r2SCAN+rVV10 predicts that CrYI (P-3m1) has a crystal density of 5.04 g/cm3, a cohesion energy of 3.84 eV atom⁻¹ and a density of states at the Fermi level of 0.236 per eV per atom.

r²SCAN gives CuMnBaP<sub>2</sub> (P4<sub>2</sub>/mmc) a crystal density of 5.19 g/cm3, a decomposition energy (negative if stable) of 9 meV atom⁻¹, a cohesion energy of 4.03 eV atom⁻¹ and a density of states at the Fermi level of 0.26 per eV per atom.

r2SCAN+rVV10 gives Mg2ZrI6 (P21/m) a crystal density of 4.96 g/cm3, a decomposition energy (negative if stable) of 24 meV atom⁻¹ and a cohesion energy of 3.18 eV atom⁻¹.

r2SCAN+rVV10 predicts that scandium oxyhydroxide (Cmc2<sub>1</sub>) has a crystal density of 3.09 g/cm3, a decomposition energy (negative if stable) of 15 meV atom⁻¹ and a cohesion energy of 5.91 eV atom⁻¹. Experimentally, ScO(OH) (orthorhombic, Cmcm) has a density of 3020 kg/m³.